Computed values

At the optB86b-vdW on r2SCAN geometries level, Cu in solid solution in rhodium silicide (RhSi) (Pnma, #62) (rich limits from the elemental reference phases or the onset of spontaneous vacancy formation, neglecting secondary compound phases) (remark: the same calculation in r2SCAN missed its lab check; this route is in doubt) shows a Rh-rich equilibrium activation enthalpy of diffusion via V_Rh, with its most stable site as the zero of energy of 5.92 eV and an activation energy for Rh-vacancy-mediated diffusion at equilibrium under Si-rich conditions, referenced to the most stable site of 3.63 eV.

According to HSE06 on r2SCAN geometries, an O atom (bonded to 2 Ga and 1 Zn; 2.07 Å from the defect) at an O vacancy (charge +2; the missing O was bonded to 3 Ga; nearest metals Ga at 1.5 Å, Ga at 2.0 Å, Ga at 2.8 Å, Ga at 3.0 Å and Ga at 3.4 Å) in amorphous Ga-Zn oxide (Ga:Zn = 5:1) (remark: such values missed their lab check; a learned potential made the glass) has a ¹⁷O C_Q of 6.47 MHz.

At the r2SCAN ΔSCF on r2SCAN+rVV10 geometries level, an N atom (in NH3, which has no bond to the surface; bonded to 3 H; accepting an H bond from N, donating an H bond to N) of reacted NH2 (turned into NH3 (with H from the slab, with no bond to the surface)) on TiN(111) with NH adsorbed at 100% of the lattice positions that the next N atoms would occupy (adsorbed at a surface density of 1.08 × 10¹⁴ per cm²) (remark: its lab check passed, but had no case like this; an idealized termination; other products may be lower; a charge-transfer final state, so the main line may lie higher) shows a N 1s BE (vs. E<sub>F</sub>, one-point calibration to experiment) of 399.88 eV, a ΔE<sub>B</sub>(N 1s) relative to the substrate line of 2.66 eV and a ΔBE_final(N 1s) vs. substrate peak of 2.93 eV.

At the r2SCAN molecular dynamics level, the recoil ejection of F from the surface of initially bare diamond(100), with symmetric dimers (2×1), then modified (added F: 7.9 per nm²) (kick along the outward normal to the F atom, which has 1 F-C bond to the surface and is outermost, 1.01 nm² cell at 0 K, one trajectory after a recoil of 5.645 eV) shows a local magnetic moment in the atomic spheres of the F at 7.58 fs of 0.00 μ_B, a local magnetic moment in the atomic spheres of the F at 17.68 fs of 0.00 μ_B, a local magnetic moment in the atomic spheres of the F at 32.22 fs of 0.51 μ_B and a local magnetic moment in the atomic spheres of the F at 50.41 fs of 0.62 μ_B.

According to r2SCAN+rVV10, one H2 molecule in amorphous GeO2 (at one cell's bottleneck, in a ring of 9 Ge and 9 O atoms, centred 2.29 Å from the nearest atom of the undisturbed glass, closest contact H to O 2.42 Å, at the transition state) (remark: a learned potential made the glass; the top is approximate, as no saddle converged) has a QTAIM charge of the molecule of 0.00 e, a separation of the bonded atoms in the molecule of 0.741 Å, a max. glass-atom displacement of 0.28 Å and an E<sub>strain</sub> (glass) of 0.09 eV.

At the HSE06 level, the point defect Mg<sub>i</sub> in c-silicon (charge +1, spin 1/2, about Td symmetry, nucleus: Si with 4 Si at 2.34 to 2.35 Å, 4.84 Å from the atom with the most spin, mean of 4 alike) (remark: probably depends on the cell's size; sensitive to the k-mesh; the isotropic part lacks core polarization) shows a ²⁹Si HFC A<sub>xx</sub> (principal value of smallest magnitude) of -60.3 MHz, a ²⁹Si A-tensor principal component of second-largest magnitude of -60.3 MHz and a largest-magnitude principal value of the ²⁹Si hyperfine tensor of -66.8 MHz.

At the HSE06 level, a missing nitrogen atom with 2 added hydrogen atoms near the GaN(0001)/Al<sub>2</sub>O<sub>3</sub> interface (6.2 Å from the Al<sub>2</sub>O<sub>3</sub>/N-face GaN(000-1) interface (interface 2), on the GaN side) (remark: one site in one model; this method missed its lab check) shows an isotropic part of the 69Ga hyperfine tensor at the atom with the largest spin, charge state 0 of 974.9 MHz.

According to DD-RSH-CAM, vanadium replacing Ga in alpha-gallium(III) oxide (remark: this method missed its lab check on levels) has a ZPL energy for hole capture by the 0 charge state of 2.95 eV, a reorganization energy for hole capture by the q = 0 defect of 1.24 eV, an avg. phonon energy (h⁺ capture at q = 0) of 73 meV, a S (Huang–Rhys, lower bound) for h⁺ capture at q = 0 of 16.9, a classical barrier ΔE<sub>b</sub> for non-radiative hole capture in the 0 charge state of 0.58 eV and a photoluminescence peak energy for radiative recombination of a valence-band hole with the defect in charge state 0 of 1.70 eV.

At the r2SCAN+rVV10//rev-vdW-DF2 level, the elementary step *H<sub>2</sub>O<sub>2</sub> → 2 *OH on Rh(111) in the presence of 3.0 preadsorbed CH<sub>2</sub>CHCH<sub>2</sub> species per nm² (1.01 nm² of surface per periodic cell) (remark: the same calculation in rev-vdW-DF2 missed its lab check on clean surfaces' barriers; the slab's lower magnetic state isn't used; the clean surface's value is doubtful) shows a ΔΔE_TS (covered − clean, each vs. gas phase) of 0.10 eV.

According to r2SCAN on HSE06 geometries, the point defect Co<sub>Ti</sub> in anatase titanium dioxide (I4<sub>1</sub>/amd, #141) (charge 0, spin 1/2, about C2v symmetry, nucleus: O with 1 Co at 1.77 Å and 2 Ti at 2.00 Å, 1.77 Å from the atom with the most spin) (remark: a lower, rearranged state exists; in a test radical the isotropic part was over 25% off the all-electron value) has an isotropic ¹⁷O hyperfine constant A<sub>iso</sub> of -21.8 MHz and an electron–nuclear dipolar coupling constant T for ¹⁷O (A∥ = A<sub>iso</sub> + 2T) of -31.0 MHz.

At the PBEsol level, the band of the O-H stretch of OH bonded to three La (7 modes per cell) on La<sub>2</sub>O<sub>3</sub>(0001) (hexagonal, hydroxylated, 10.0 OH/nm²) (cell covering 1.2 square nanometres) (remark: not checked against measurements; one of several forms of this termination) shows an IR intensity per cell with the field normal to the surface of 50 km/mol.

At the rev-vdW-DF2 level, the surface reaction HCO_ads → CO_ads + H_ads on Ti<sub>5</sub>Si<sub>3</sub>(0001), Si/Ti termination (remark: not checked against measurements; the program warned about an electronic state) shows a reaction energy with each species adsorbed separately of -0.54 eV.

According to DD-PBE0 on HSE06 geometries, Al replacing Si neighboring vanadium replacing Si in 4H-silicon carbide (P6<sub>3</sub>mc, #186) (4H polytype, charge -1, spin 1/2, on the hexagonal site of Si and the quasi-cubic site of Si, about Cs symmetry, nucleus: Si with 4 C at 1.85 to 1.90 Å, 3.11 Å from the atom with the most spin, mean of 2 alike) has a Voronoi spin population of the atom of 0.009 electrons.

At the RPBE//rev-vdW-DF2 level, solid tungsten formation via WBr5(g) + 5/4 N2H4(g) → W(s) + 5/4 N2(g) + 5 HBr(g) (remark: this method missed its lab check, putting depositions too far uphill) shows a ΔE<sub>el</sub> for the reaction of 0.25 eV, a free energy of reaction, ΔG<sub>r</sub>, at 200 °C and a partial pressure of 1 bar for each gas of -2.95 eV, a free energy of reaction, ΔG<sub>r</sub>, at 300 °C and a partial pressure of 1 bar for each gas of -3.48 eV and a free energy of reaction, ΔG<sub>r</sub>, at 400 °C and a partial pressure of 1 bar for each gas of -4.00 eV.

According to rev-vdW-DF2, the reaction Cu(P(CH3)3)(acac)* → Cu(P(CH3)3)* + acac* on Al-terminated θ-CuAl2(001) precovered with 16.4 H per nm² (1.83 nm² cell, acac: acetylacetonate) (remark: this method missed its lab check on clean surfaces' barriers; the surface itself rearranges; a bond is so stretched that an adsorbate may be little more than its pieces; the layer rearranges into a higher form than its reference, and a lower one may exist; an adsorbed state may be short-lived; it may split as it lands; may include a further rebuilding of the surface; further bonds break past the saddle) has an activation energy (E<sub>a</sub>) relative to the adsorbed reactant state of 0.13 eV.

According to r²SCAN, Rh diffusing by the vacancy mechanism in tantalum carbide (TaC) (Fm-3m, #225) (substituting for Ta, as a complex with a vacant Ta site) has a Q<sub>B</sub>(Rh, TS) from Bader charge analysis of 0.22 e, a Rh magnetic moment at the saddle point of 0 μ_B, a transition-state relaxation volume of 5.6 Å3 and a shortest Rh–C separation in the transition-state geometry of 2.00 Å.

According to PBEsol on HSE06 geometries, La<sub>Hf</sub>–Ta<sub>Hf</sub> in o-hafnia (Pca2<sub>1</sub>, #29) (charge -3, spin 1/2, about C1 symmetry, nucleus: Ta with 6 O at 2.00 to 2.39 Å and 1 Hf at 2.93 Å, part of the defect and with the most spin) (remark: the electron may be partly the host's own) has a Voronoi spin population of the atom of 0.472 electrons.

At the r²SCAN level, P on Sb's site at the Ga core of the 30° Shockley partial in GaSb (F-43m) (Burgers vector 1/6⟨112⟩, line along ⟨110⟩, glide plane (111), core structure: glide set, with its core atoms paired along the line, one defect per 17.3 Å of line) shows a shortest interatomic distance to P at the core in charge state 0 of 2.39 Å, a q_Löwdin(P) at the dislocation core, defect charge q = 0 of -0.04 e, a distance from the dislocation core center to the most stable site, q = 0 of 6.8 Å and an excess Voronoi volume, in the undecorated dislocation core, of the lowest-energy site for defect charge 0 of -2.5 %.

According to ωB97M-V//ωB97X-D3(BJ), the protolytic cleavage of a ligand from SnCl<sub>4</sub> by (CH<sub>3</sub>)<sub>3</sub>CNH<sub>2</sub> yielding Sn((CH<sub>3</sub>)<sub>3</sub>CNH)Cl<sub>3</sub> and HCl in the gas phase (remark: this method missed its lab check on activation energies; the saddle lies below the separated products) has a ΔH‡ (298 K, singlet path, vs. separated reactants) of 36.1 kJ/mol.

According to LAK on r2SCAN geometries, a Ga atom (bonded to 4 O; 2.46 Å from the defect) at interstitial H (charge +1; as a hydroxyl; nearest metals Ga at 2.4 Å, Ga at 2.5 Å, Zn at 2.5 Å, Ga at 2.6 Å and Ga at 3.4 Å) in gallium zinc oxide (amorphous, 2 Ga per 1 Zn) (remark: such values missed their lab check; a learned potential made the glass; includes a lasting rearrangement of the glass) has a quadrupole interaction constant C_Q of the ⁷¹Ga nucleus of 8.2 MHz.

According to BEEF-vdW on rev-vdW-DF2 geometries, an ordered monolayer of the thiol C4H10S (R-SH → RS* + ½ H2, R = butyl) on bare Cu(110) surface (surface density 4.46 molecules per nm², 2 in each cell) (remark: not checked against measurements; without the metal adatoms that real thiolates bind; a thicker slab binds a little more weakly) has a reaction energy per molecule relative to the uncoated surface and gas-phase molecules (negative = favorable) of -1.37 eV.

At the RPBE//r2SCAN+rVV10 level, the reaction Cl(g) + H* → HCl(g) (abstraction by a radical) at a surface C atom on H-covered 2×1 reconstruction of diamond(001) (cell cross-section 1.01 nm² parallel to the surface) (remark: r2SCAN+rVV10 missed its lab check on barriers; no saddle was found) shows an activation energy with respect to the adsorbed reactant of 0.66 eV.

At the harmonic transition-state theory on rev-vdW-DF2 level, the dissociation of adsorbed Ni(CO)<sub>4</sub> into adsorbed Ni(CO)<sub>3</sub> and CO on the Al-terminated Ni<sub>2</sub>Al<sub>3</sub>(10-11) surface (remark: this method missed its lab check on barriers; a bond is so stretched that an adsorbate may be little more than its pieces) shows a base-10 logarithm of the per-site reverse rate constant in s⁻¹ at 300 °C and unit coverages of 3.8.

At the PBEsol on HSE06 geometries level, Mg<sub>Hf</sub>–Sr<sub>Hf</sub> in ordered Hf<sub>0.5</sub>Zr<sub>0.5</sub>O<sub>2</sub> (Pc, #7) (polar orthorhombic, layer-by-layer Hf/Zr ordering on (001), defect charge -1, total spin 1/2, defect point group ≈ C1) (remark: this charge is never the stable one) shows a total hafnium spin population of 0.00 electrons, a total magnesium spin population of 0.00 electrons, a total oxygen spin population of 1.00 electrons, a total strontium spin population of 0.01 electrons and a total zirconium spin population of -0.01 electrons.

According to B3LYP-D4/C-PCM, the first transition state in the aqueous cleavage of the Si-N bond of SiF3-NHSiH3 (a cluster model of silicon nitride) by H3PO4 (6 further explicit waters, etchant at 1 mol/L, associative path; at this point: Si-O forms) has a Si–N distance to the leaving group of 1.680 Å, an imaginary-mode frequency ν<sub>i</sub> (magnitude) of 92 cm^-1, a r(Si–O, forming) of 2.345 Å and an attack angle relative to the bond to the leaving group of 85 °.

At the ωB97M-V//ωB97X-D3(BJ) level, the gas-phase dissociative ionization e⁻ + Y(OH)(OEt)2 → Y(OEt)2 + OH⁺ + 2 e⁻ (remark: not checked against measurements) shows a thermodynamic threshold (T = 0 K) of 18.29 eV.

At the HSE06-D3(BJ)//r2SCAN+rVV10 level, the etch step (*O)SiF3 + HF(g) + NH3(g) → *OH + NH3(g) + SiF4(g) (HF breaking the last Si-O back bond, with NH3 as the proton's relay; once the site has reacted with 2 HF) on (101) face of low cristobalite (SiO<sub>2</sub>) bearing 4.9 F atoms per nm² (computational cell spanning 1.63 nm² in the surface plane) (remark: r2SCAN+rVV10 missed its lab check on barriers; a barrierless path may exist; a higher saddle may lie on the way; the saddle covers only a later part of the step; the saddle covers only part of the step) shows a backward activation energy E<sub>a</sub>,b (adsorbed products as reference) of 0.09 eV.

According to r²SCAN, the point defect Os<sub>Mg</sub> in periclase (magnesium oxide) (N↑ − N↓ equivalent to 0 μB at q = 0 and 1 μB at q = -1) (remark: from an extrapolated curve; such values missed their lab check) has a lattice relaxation energy in charge state -1, starting from the relaxed structure of charge state 0 of 1.55 eV and a Huang-Rhys parameter for charge state -1, from the relaxed geometry of charge state 0 of 27.

At the HSE06 on r2SCAN geometries level, a Ga atom (neighbours O at 1.80, 1.81, 1.82 and 1.91 Å; nearest metal Ga at 2.81 Å; 2.28 Å from the defect) at an O vacancy (charge +2; the missing O was bonded to 1 In and 2 Ga; nearest metals Ga at 2.3 Å, Ga at 2.4 Å, In at 2.6 Å, Zn at 2.8 Å and Ga at 3.1 Å) in amorphous In-Ga-Zn oxide (In:Ga:Zn = 2:3:1) (remark: such values missed their lab check; a learned potential made the glass; includes a lasting rearrangement of the glass) shows a quadrupole interaction constant C_Q of the ⁷¹Ga nucleus of 19.2 MHz and an EFG asymmetry parameter η of 0.38.

At the r2SCAN-D4/SMD//B3LYP-D4 with 12 explicit outer waters level, the reaction of [Ba(C<sub>6</sub>H<sub>4</sub>O<sub>2</sub>)(H<sub>2</sub>O)<sub>6</sub>] with H<sub>2</sub>O in water to give [Ba(C<sub>6</sub>H<sub>4</sub>O<sub>2</sub>)(OH)(H<sub>2</sub>O)<sub>6</sub>]⁻ and H⁺ (ligand, in any protonation state: catecholate) (remark: the same calculation in ωB97M-V/SMD missed its lab check; the method's mean absolute error on like measurements is 2.6 log units) shows an acid dissociation constant (pKa) at 25 °C of 10.8.

According to r²SCAN, Ar solute at the Σ13 (431)/[-111] symmetrical tilt grain boundary of bcc Mo (most favorable interstitial site, 1 solute per 1.01 nm² of boundary) (remark: this method missed its lab check) has an energy change on moving the solute from a substitutional site in bulk Mo to the segregation site of -0.47 eV.

At the rev-vdW-DF2 level, solid Cr(C10H14O)(CO)3 (C10H14O has SMILES CCOCCc1ccccc1) (P21/c phase, molecular solid, 4 formula units in each primitive cell) shows a crystal density of 1.538 g/cm^3, a unique-axis cell parameter of 17.888 Å and a wavenumber of the lowest-lying optical phonon at the Brillouin zone center of 21 cm^-1.